Simulation summary

[DD-PBE0 on HSE06 geometries] wurtzite ZnO (P63mc), As on O's site, charge +1, spin 1, about C1 symmetry, nucleus: Zn with 3 O at 1.92 Å and 1 As at 2.47 Å, 2.47 Å from the atom with the most spin: eQV_zz/h (⁶⁷Zn) = 47.6 MHz, net unpaired spin inside the atomic Voronoi polyhedron = 0.119 electrons
[r2SCAN on HSE06 geometries] IGZO (P2/m, monoclinic), nitrogen–vacancy complex (N_O–V_O), Ga and Zn ordered in rows, charge 0, spin 1/2, on the O site with 2 Ga and 2 Zn at a mean 1.99 Å and the O site with 2 Ga and 2 Zn at a mean 2.03 Å, about C1 symmetry, nucleus: Zn with 4 O at 1.96 to 2.17 Å, 3.32 Å from the atom with the most spin (remark: this charge is never the stable one): eQV_zz/h (⁶⁷Zn) = 34.0 MHz, net unpaired spin inside the atomic Voronoi polyhedron = 0.136 electrons